{"formula": "silicon", "case": "Pt_Si–H_i, charge 0, spin 1/2, about Cs symmetry, nucleus: Si with 4 Si at 2.33 to 2.36 Å, 3.91 Å from the atom with the most spin, mean of 2 alike", "xc": "HSE06", "local spin population from Voronoi analysis [electrons]": 0.037, "integrated s spin density inside the atomic PAW sphere [electrons]": 0.002, "p-orbital spin population in the atom's PAW sphere [electrons]": 0.010, "d-projected spin magnetization within the atom's PAW sphere [electrons]": 0.003}
{"formula": "4H-SiC", "sg": "P63mc", "case": "C on Si's site next to a vacancy of Si, 4H polytype, charge -2, spin 1, on the hexagonal site of Si and the quasi-cubic site of Si, about C1 symmetry, nucleus: Si with 4 C at 1.83 to 1.93 Å, 3.53 Å from the atom with the most spin", "xc": "DD-PBE0 on HSE06 geometries", "local spin population from Voronoi analysis [electrons]": 0.008}